Calculated properties

## Cs₂Rb₂NiPdSe₄ (space group Pmm2)
PET-OMat-S (machine-learned potential) results
ΔE_f: -0.83 eV atom⁻¹

## Ti₂Zr₂CN₃ (space group R3̄m)
vdW-DF-cx results
ΔE_f: -1.69 eV atom⁻¹

## Cs₃VTe₄ (space group I4̄3m)
vdW-DF3-opt2 results
ΔE_f: -0.76 eV atom⁻¹

## Pb₂B₂SiO₇ (space group P4̄2₁m)
r²SCAN results
ΔE_f: -2.26 eV atom⁻¹

## SnGe₅Se₅Te (space group P2/m)
PBEsol results
ΔE_f: -0.24 eV atom⁻¹

## Sc2Pt3Pd3 (space group Pmmm)
WC results
remark: doubtful: it includes the strain energy of another functional's geometry
ΔE_f: -0.96 eV atom⁻¹

## CaCd (space group Pnma)
HSE06 results
remark: doubtful: it includes the strain energy of another functional's geometry
ΔE_f: -0.29 eV atom⁻¹

## Sc5Sb4Se (space group I4/m)
PBEsol results
ΔE_f: -1.12 eV atom⁻¹

## HfNb₄ (space group C2/m)
PET-OMAD-S (machine-learned potential) results
ΔE_f: 0.05 eV atom⁻¹

## FePtAs₆ (space group C2/m)
PBEsol results
ΔE_f: -0.36 eV atom⁻¹

## PtCuAl₃ (space group I4mm)
PBEsol results
ΔE_f: -0.46 eV atom⁻¹

## PdSi₂ (space group Pnnm)
HSE06 results
remark: doubtful: it includes the strain energy of another functional's geometry
ΔE_f: -0.27 eV atom⁻¹

## Sc4LiAg3 (space group P4/mmm)
PET-OMAD-S (machine-learned potential) results
ΔE_f: -0.18 eV atom⁻¹

## BaMgAg₂V₂O₈ (space group P3̄)
r²SCAN results
ΔE_f: -2.39 eV atom⁻¹

## La₄Al₃ (space group R3̄)
PBEsol results
ΔE_f: -0.27 eV atom⁻¹

## RhGa2Al6 (space group P-62m)
r2SCAN+rVV10 results
ΔE_f: -0.26 eV atom⁻¹